Formula, Space group, Case, Functional, Result
stibnite Sb2S3, -, -, r2SCAN+rVV10, magnetic moment 0.00 μB/atom
tetragonal BiOsHf2, P4/mmm, -, r2SCAN, density 14.84 g/cm³; cohesive energy 6.04 eV/atom; states at Fermi level 0.729 per eV per atom
monoclinic Ti2MgB6(001) slab, C2/m, slab: large, "BEEF-vdW, on RPBE's structures", adsorption energy of Cl by BEEF-vdW -2.30 eV; adsorption energy of OH by BEEF-vdW -2.22 eV; adsorption energy of Cl less that of OH by BEEF-vdW -0.08 eV
tetragonal Mo5Ge3(112) slab, I4/mcm, -, r2SCAN, work function 4.17 eV
tetragonal ZnLaSbO(101) slab, P4/nmm, -, r2SCAN+rVV10, surface energy 0.86 J/m2
TiS, P-6m2, (11-22) surface, r2SCAN, surface energy 1.62 J/m2
Zr2InC, R-3m, (10-14) surface, r2SCAN, work function 3.74 eV
orthorhombic MnPrB4, Pbam, -, r2SCAN, bulk modulus 165 GPa
rhombohedral LaKTe2, R-3m, -, G0W0 from r2SCAN, calculated band gap by G0W0 2.67 eV
ZnGa5TiN7, Cm, (100) surface, r2SCAN, surface energy 1.65 J/m2
WO3, P4/nmm, -, r2SCAN, magnetic moment 0.00 μB/atom
monoclinic Sr8LiNaSi2S8, C2, -, r2SCANh, calculated band gap 1.69 eV